According to AMSET without the carriers' screening of phonons (r2SCAN's bands fitted to HSE06's, with spin-orbit coupling), GaTlO$_{2}$ (#46) has an AMSET-calculated electron mobility μ$_{e}$ at 900 K of 4 cm² V⁻¹ s⁻¹, an n-type PF_max at 900 K calculated with AMSET of 7.6 μW/(cm K²), an AMSET thermopower at n = 10¹⁹ cm⁻³ and T = 900 K of -466 μV/K, a maximum n-type thermoelectric figure of merit at 900 K for an assumed κ$_{L}$ of 0.46, an electron mobility μ$_{e}$ at 900 K along the second-highest-mobility axis (AMSET) of 4 cm² V⁻¹ s⁻¹ and a Fröhlich scattering rate for electrons in the pristine material at 900 K of 660.6 per ps.

At the AMSET, without screening, in r2SCAN with spin-orbit coupling level, AlZnAsS (#160) (temperature: 900, carriers: electrons, doping: 19) shows an AMSET-calculated electron mobility μ$_{e}$ at 900 K of 60 cm² V⁻¹ s⁻¹, an AMSET thermopower at n = 10¹⁹ cm⁻³ and T = 900 K of -250 μV/K and an n-type PF_max at 900 K calculated with AMSET of 7.3 μW/(cm K²).

At the AMSET without the carriers' screening of phonons (r2SCAN's bands fitted to HSE06's, with spin-orbit coupling) level, GaLaSe$_{2}$ (#6) shows an AMSET-calculated electron mobility μ$_{e}$ at 900 K of 19 cm² V⁻¹ s⁻¹, an n-type PF_max at 900 K calculated with AMSET of 12.7 μW/(cm K²), an AMSET thermopower at n = 10¹⁹ cm⁻³ and T = 900 K of -390 μV/K, a maximum n-type thermoelectric figure of merit at 900 K for an assumed κ$_{L}$ of 0.69, an electron mobility μ$_{e}$ at 900 K along the second-highest-mobility axis (AMSET) of 21 cm² V⁻¹ s⁻¹ and a Fröhlich scattering rate for electrons in the pristine material at 900 K of 180.3 per ps.

At the AMSET without the carriers' screening of phonons (r2SCAN's bands fitted to HSE06's, with spin-orbit coupling) level, ordered Mg$_{0.8}$Zn$_{0.2}$Se (#4) (temperature: 900, bands: hse06, carriers: electrons, doping: 19) shows an AMSET-calculated electron mobility μ$_{e}$ at 900 K of 40 cm² V⁻¹ s⁻¹, an electron mobility μ$_{e}$ at 900 K along the second-highest-mobility axis (AMSET) of 41 cm² V⁻¹ s⁻¹, a relative contribution of polar optical phonons to electron scattering in the pure crystal at 900 K of 96 %, a Fröhlich scattering rate for electrons in the pristine material at 900 K of 191.3 per ps, an AMSET carrier mobility at an n-type doping level of 10¹⁹ cm⁻³ and T = 900 K of 34 cm² V⁻¹ s⁻¹ and an electrical conductivity σ calculated with AMSET for 10¹⁹ cm⁻³ electron doping at 900 K of 55 S/cm.